Calculations on beta-CoGa with r2SCAN (remark: without LO-TO splitting) yield a highest zone-center phonon frequency of 244 cm⁻¹.
With PBEsol, we obtain for Sr2BiTaO6 (Amm2) (strained +4.5% in shear between [001] and [100]) a mean distance to the nearest neighbour of 2.085 Å, a shortest distance from Bi to its first shell of neighbours of 2.210 Å and a longest distance from Bi to its first shell of neighbours of 2.412 Å.
With PBE, we obtain for cubic zirconia (Fm-3m) a formation energy of -3.38 eV per atom. In the lab, ZrO2 (baddeleyite, P21/c) shows a formation enthalpy of -258.2 kcal/mol.
Calculations on Rb2Bi2Co2O7 (C2/m) with PBE+U yield a lattice constant a of 10.27 Å, a lattice constant b of 6.073 Å, a lattice constant c of 8.636 Å and a β of the conventional cell of 92.70 °.
Calculations on TiPd3Al2 (P-3m1) with PET-OMat-S (machine-learned potential) (remark: without LO-TO splitting) yield a highest zone-center phonon frequency of 258 cm⁻¹.
With MACE-MPA-0 (machine-learned potential), we obtain for Fe2Co2Ni (R3m) a shear modulus (Hill average) of 47.61 GPa, a Young's modulus (Hill average) of 129.8 GPa, an elastic constant C11 of 270.4 GPa, an elastic constant C12 of 109.3 GPa, an elastic constant C13 of 83.51 GPa and an elastic constant C33 of 330.1 GPa.
With PBEsol, we obtain for BiSc2InN4 (P4/mmm) (constrained to the YSc2InN4 lattice) an elastic constant C33 of 384.0 GPa and an elastic constant C44 of 82.68 GPa.
Calculations on Sr6N2BiP (Fm-3m) with PBE yield a bulk modulus of 46 GPa.
With WC, we obtain for SnGe (P63/mmc) a density of states within about 0.2 eV of the Fermi level of 0.543 states/eV per atom and a mean Fermi velocity of 9.628 10⁵ m/s.
With HSE06@PBE, we obtain for AlInGa6As8 (I-42m) (-1% uniaxial strain along [100]) a computed band gap of 1.45 eV.
Calculations on InGa3Se3S (P3m1) (+1% isotropic strain within the (0001) plane) with PBEsol yield a hole mass (harmonic mean over directions) of 0.173 m_e.
Calculations on Pb2SnTiO6 (Fm-3m) with PBEsol yield a lowest optical phonon at the zone centre (negative if imaginary) of -139.2 cm⁻¹.
With HSE06@PBE, we obtain for LaH2F (P6/mmm) a computed smallest direct gap of 3.304 eV.
With LDA, we obtain for Ga4Se3Te3 (P2/m) a formation energy of -0.29 eV per atom.
Calculations on GeSi13 (R3m) (-3% uniaxial strain along [1-100]) with TPSS yield a computed smallest direct gap of 1.447 eV.
With PBE, we obtain for wurtzite silicon carbide (from an initial WZ structure) a formation energy of -0.24 eV per atom. In experiments on SiC (phase not stated), the formation enthalpy is -66.98 kJ/mol, or -0.3471 eV/atom (298 K).
With r2SCAN, we obtain for HfZrTa3NbC6 (Cm) ([001] axis strained by +2.25%, remaining dimensions unchanged) a mean distance to the nearest neighbour of 2.236 Å, a shortest distance from Nb to its first shell of neighbours of 2.231 Å and a longest distance from Nb to its first shell of neighbours of 2.326 Å.
With PBE, we obtain for NbV2In (Ama2) (+0.75% isotropic strain within the (001) plane) a longest distance from Nb to its first shell of neighbours of 3.117 Å and a strain normal to the (001) plane of -0.900 %.
With PBEsol, we obtain for HfMo2N3 (P63/mmc) (+3% isotropic strain within the (11-20) plane) a volume of 10.8 Å³ per atom.
With r2SCAN, we obtain for HfTiSe4 (P21/m) (P21/m ordering, 25% unlike pairs) (remark: doubtful: it includes the strain energy of another functional's geometry) an energy relative to the P21/m order with 50% unlike pairs of -4.692 meV/atom.
With PBEsol, we obtain for hcp palladium (P63/mmc) a lowest optical phonon at the zone centre (negative if imaginary) of 69.10 cm⁻¹.
Calculations on LiSiVO5 (P21/m) with PBE+U yield a largest spin moment on one atom of 0.000 μB.
With LDA, we obtain for ZrVN2 (P4/mmm) (at a pressure of 2.5 GPa) a density of states within about 0.2 eV of the Fermi level of 0.712 states/eV per atom, a spin polarisation near the Fermi level of 15.69 % and a largest spin moment on one atom of 0.331 μB.
Calculations on Ga2AlPAs2 (I-4m2) (under biaxial strain of -3.6% in the (100) plane, other dimensions fixed) with PBEsol yield a computed smallest direct gap of 1.017 eV.